Simulation summary

GGA-PBEsol predicts that B2NP (R3m) (+0.8% isotropic strain within the (11-20) plane) has an a of 2.908 Å, a unit-cell parameter c of 14.53 Å, a mass density of 3.135 g/cm^3, a nearest-neighbor distance averaged over all atoms of 1.688 Å, a minimum distance from P to its nearest neighbors of 1.851 Å and a longest center-to-vertex distance in the P coordination polyhedron of 1.976 Å.
GGA-PBEsol predicts that ordered Sn0.5Si0.5O2 (Cmmm) (-3% isotropic strain within the (001) plane) has an a of 6.087 Å, a cell length b of 6.244 Å, a unit-cell parameter c of 3.023 Å, a mass density of 6.093 g/cm^3, a nearest-neighbor distance averaged over all atoms of 1.816 Å and a minimum distance from O to its nearest neighbors of 1.710 Å.
r²SCAN predicts that TiTaW2N4 (P2/m) (P = 2.5 GPa) has an a of 5.288 Å, a cell length b of 3.026 Å, a unit-cell parameter c of 5.325 Å, a mass density of 13.44 g/cm^3 and a nearest-neighbor distance averaged over all atoms of 2.138 Å.
GGA-PBE gives Fe2Pt3Pd3 (P4mm) (-0.75% isotropic strain within the (001) plane) an a of 3.868 Å, a unit-cell parameter c of 7.870 Å, a mass density of 14.33 g/cm^3, a nearest-neighbor distance averaged over all atoms of 2.735 Å, a minimum distance from Pd to its nearest neighbors of 2.735 Å and a longest center-to-vertex distance in the Pd coordination polyhedron of 2.764 Å.
rev-vdW-DF2 gives WMoS2Te2 (P3m1) (P = 2 GPa) an a of 3.325 Å, a unit-cell parameter c of 12.93 Å, a mass density of 8.035 g/cm^3, a nearest-neighbor distance averaged over all atoms of 2.523 Å, a minimum distance from W to its nearest neighbors of 2.431 Å and a longest center-to-vertex distance in the W coordination polyhedron of 2.716 Å.
r²SCAN predicts that TiNbO4 (I-4m2) has an a of 3.906 Å, a unit-cell parameter c of 9.759 Å, a mass density of 4.569 g/cm^3, a nearest-neighbor distance averaged over all atoms of 1.997 Å, a minimum distance from Ti to its nearest neighbors of 2.000 Å and a longest center-to-vertex distance in the Ti coordination polyhedron of 2.031 Å.
r²SCAN predicts that Sr2ZrSnO6 (Fm-3m) has an a of 8.214 Å, a mass density of 5.766 g/cm^3 and a nearest-neighbor distance averaged over all atoms of 2.215 Å.
GGA-PBEsol predicts that CoPt2Ni (P3m1) (-3% isotropic strain within the (0001) plane) has an a of 2.584 Å, a unit-cell parameter c of 8.733 Å, a mass density of 16.70 g/cm^3, a nearest-neighbor distance averaged over all atoms of 2.495 Å, a minimum distance from Pt to its nearest neighbors of 2.584 Å and a longest center-to-vertex distance in the Pt coordination polyhedron of 2.931 Å.